Calculated properties

crystal  case  functional  remark  ¹⁷O isotropic hyperfine coupling constant [MHz]  axial component of the ¹⁷O hyperfine tensor, (A∥ − A_iso)/2 [MHz]  ¹⁷O quadrupole coupling constant [MHz]  η_EFG  site spin magnetisation (Voronoi-cell integration) [electrons]  s-orbital spin population in the atom's PAW sphere [electrons]
theta-Al₂O₃  complex formed by Hf at the Al position and a H interstitial (Hf_Al–Hᵢ), charge +1, spin 1/2, on the Al site with 6 O at a mean 1.93 Å, about Cs symmetry, nucleus: O with 2 Al at 1.77 to 1.82 Å and 1 Hf at 2.02 Å, 2.4 Å from the atom with the most spin, mean of 2 alike  HSE06  this charge is never the stable one  -42.5  -9.80  -1.82  0.47  0.066  0.005